Computed values

[r2SCAN] Co2PS3 [P21]: volume = 13.6 Å³/atom
[r²SCAN+U+rVV10] Cs3Ti2Br9 [Cmc21]: electrons per atom (filled shells, Cs 5p) = 6.0, band centre from the valence band top (filled shells, Cs 5p) = -7.64 eV, electrons per atom (filled shells, Ti 3d) = 2.5, band centre from the valence band top (filled shells, Ti 3d) = -2.23 eV, electrons per atom (filled shells, Br 4p) = 5.5, band centre from the valence band top (filled shells, Br 4p) = -2.53 eV
[r²SCAN+rVV10] Tl3YSc2Se6 [C2/m]: volume = 26.6 Å³/atom
[r2SCAN] Ca3InN3 [Cmcm]: gap slope with pressure = 5.9 meV/GPa, computed gap slope with log volume = -0.45 eV, computed least direct gap slope with log volume = -0.45 eV, hydrostatic bulk modulus = 77.5 GPa